Calculated properties

## TiPdSi [Pnma], Nb_Ti defect, 1 in every 8 substituted
AM05 results
remark: doubtful: it includes the strain energy of another functional's geometry
substitution energy: 0.43 eV

## CuInTe2 [I-42d], Sr substituting for In, 1 in 8
vdW-DF-C09 results
remark: doubtful: it includes the strain energy of another functional's geometry
substitution energy: -1.52 eV

## SrCa2WN4 [Pmn2_1], K_Sr defect, 1 in every 4 substituted
BLYP results
remark: doubtful: it includes the strain energy of another functional's geometry
substitution energy: 3.07 eV

## Sc4Ge2Sb [I-42d], Bi_Sb defect, 1 in every 4 substituted
SCAN+rVV10 results
remark: doubtful: it includes the strain energy of another functional's geometry
substitution energy: 0.51 eV

## Ag3PSe4 [Pmn2_1], Au_P defect, 1 in every 4 substituted
hybrid DFT (HSE06) results
substitution energy: 2.90 eV

## Ca2Ni4InSb3 [C222], La_Ca defect, 1 in every 6 substituted
r²SCAN-L results
remark: doubtful: it includes the strain energy of another functional's geometry
substitution energy: -0.92 eV

## Ti2Rh [I4/mmm], Sr_Rh defect, 1 in every 9 substituted
DFT (r2SCAN) results
substitution energy: 6.34 eV

## Rh3Bi2S2 [R-3m], Al_Rh defect, 1 in every 12 substituted
vdW-DF3-opt2 results
remark: doubtful: it includes the strain energy of another functional's geometry
substitution energy: 0.22 eV

## Nb3Au2 [I4/mmm], vanadium at the Nb position (next to 2 Au and 12 Nb), 1 in every 15 substituted
PET-OMat-S (machine-learned potential) results
substitution energy: 0.32 eV

## B3 AlSb, Pb_Al defect, 1 in every 27 substituted
DFT (r2SCAN) results
substitution energy: 1.38 eV

## orthorhombic Cu2GeSe3, Sn_Se defect (next to 2 Cu and 2 Ge), 1 in every 15 substituted
PET-OMAD-S (machine-learned potential) results
substitution energy: 0.79 eV

## Ti2GaN [P6_3/mmc], Pb_Ti defect, 1 in every 16 substituted
vdW-DF-cx results
remark: doubtful: it includes the strain energy of another functional's geometry
substitution energy: 5.27 eV

## CsCl-type UAs, Sn_As defect, 1 in every 16 substituted
DFT (PBEsol) results
substitution energy: 1.87 eV

## CaSn3S4 [Cmmm], P substituting for S (next to 2 Ca and 4 Sn), 1 in 16
DFT (LDA) results
substitution energy: 1.55 eV

## Ga4NP3 [Pmm2], Se substituting for P (site 2 of 2), 1 in 12
DFT (r2SCAN) results
substitution energy: 0.26 eV

## Ga8TeSe3S4 [Pm], P_S defect (site 1 of 4), 1 in every 8 substituted
DFT (LDA) results
remark: doubtful: it includes the strain energy of another functional's geometry
substitution energy: 1.64 eV